Calculations on La7Lu [Fm-3m] with a learned potential, quasi-harmonic to first order, on a structure that the potential relaxed and DFT didn't yield an orientationally averaged coefficient of linear thermal expansion α at 300 K from a machine-learned interatomic potential of 6.6 ×10⁻⁶ K⁻¹, a MLIP-predicted mean CLTE, 300 K to 1000 K of 6.7 ×10⁻⁶ K⁻¹, a thermodynamic Grüneisen parameter at 300 K computed with a machine-learned interatomic potential of 0.54, an αV KT (300 K, ML potential) of 0.61 MPa/K, an a-axis CTE at 300 K (MLIP) of 6.6 ×10⁻⁶ K⁻¹ and a linear thermal expansivity parallel to b at T = 300 K (machine-learned force field) of 6.6 ×10⁻⁶ K⁻¹.
With DFT (PBEsol), we obtain for CaIr2Si2 [#139] a line resistivity at 8 nm linewidth and 300 K (square cross-section) of 24.4 micro-ohm cm.